* (110) tetragonal Cu1 Ni2 W1 surface in P4/mmm, 7.5 Å thick: r2SCAN+rVV10 (remark: doubtful: it includes the strain energy of another functional's geometry) surface energy σ 2.97 J m⁻²
* rhombohedral Ge11 Sn1 in R3, point defect P(Ge) (site 2 of 7), 1/44 substitution: DFT-LDA (remark: doubtful: it includes the strain energy of another functional's geometry) energy of substitution 0.50 eV
* monoclinic Cu10 Mo1 V1 in C2/m: r²SCAN (remark: doubtful) mean V–neighbor distance (12 nearest neighbors) 2.609 Å, mean Mo–neighbor distance (12 nearest neighbors) 2.616 Å
* (10-10) hexagonal Ga1 Hf1 Ni1 surface in P-62m, 11.8 Å thick: HSE work function φ 4.06 eV
* As2 Pt1 Y2, (11-20) film, ca. 8 Å thick, in the ordered crystal's own setting: HISS calculated band gap Eg 0.52 eV
* monoclinic Li1 Na1 Se2 Zn1 in C2/m: HSE minimum interatomic distance 2.481 Å
* orthorhombic Ga1 N1 Y3 in Cmcm: GGA-PBEsol density of states N(E) averaged over approximately EF ± 0.4 eV 0.704 states/eV per atom
* orthorhombic Ag2 Ge1 Te3 in Imm2: r²SCAN a 4.462 Å, lattice parameter b 13.23 Å, cell parameter along the c axis 6.378 Å, calculated density 5.918 g/cm^3, average nearest-neighbor distance ⟨dNN⟩ 2.666 Å, minimum interatomic distance 2.585 Å